Calculations on LuPb2AsO6 [P4/mmm] with DFT (PBEsol) yield a volume of 13.4 Å³/atom.